The N(O) defect in bixbyite scandium oxide (C1 geometry, q = -1) was studied in RPBE at r2SCAN's lattice, where its average distance between the defect N atom and 4 neighboring Sc atoms equals 2.067 Å.